Computed values

According to SCAN+rVV10, CsTiTeSe in #9 (remark: doubtful) has a mean electron effective mass of 1.76 m_e. At the DFT-r2SCAN level, CsRbLi2Br4 in #44 shows a mean electron effective mass of 0.39 m_e. According to vdW-DF3-opt1, a freestanding sheet of ZrS2 in #166 (3 layers) has a mean electron effective mass of 0.44 m_e. According to DFT-r2SCAN, Cd2Hg4Zn6Te5Se7 in C2 has a mean electron effective mass of 0.06 m_e. According to rev-vdW-DF2, a sheet of WMo2SSe5 in Cm (1 layer) has a mean electron effective mass of 0.54 m_e. According to rVV10, a freestanding sheet of Cu2SnCl6 in #148 (1 layer) has a mean electron effective mass of 0.32 m_e. According to rVV10, a freestanding sheet of BSe in #160 (1 layer) has a mean electron effective mass of 0.33 m_e. At the rev-vdW-DF2 level, a sheet of HfSHBr in R3m (2 layers) (remark: doubtful: the result may have an error that comes from the set-up or the analysis) shows a mean electron effective mass of 2.54 m_e.